Calculated properties

single Zr_Mo defect on a site 4.0 Å under the stepped (321) surface of Mo; rev-vdW-DF2; height of the zirconium atom over the uppermost atoms of the pristine surface -3.98 Å; Zr offset from the lattice site 0.02 Å; nearest Zr–Mo separation 2.76 Å; q_Bader(Zr) 1.04 e; largest shift in a host atom's position 0.10 Å